First-principles data

Hf2Te3S3, point defect Se_{Te} (site 3 of 3) in a sheet, under +1% of biaxial strain in its plane, 1 in 12 / GGA-PBEsol / work function 4.8 eV